An In atom (with a share of the trapped electrons; neighbours O at 2.07, 2.13, 2.18 and 2.37 Å; nearest metal In at 2.88 Å; 2.19 Å from the defect) at an O vacancy holding one H (charge -1; as H on metal; the missing O was bonded to 4 In; nearest metals In at 2.0 Å, In at 2.1 Å, In at 2.2 Å, In at 2.8 Å and Ga at 3.3 Å) in amorphous In-Ga oxide (In:Ga = 1:2) was studied in DFT (r2SCAN) (remark: such values missed their lab check, which had only other elements; a learned potential made the glass; metals trap two of the electrons, and in HSE06 such forms are almost never as stable as charge +1; the sign means little, as η is near 1), where its ¹¹⁵In NQCC (C_Q) equals -251 MHz and its quadrupolar asymmetry equals 0.95.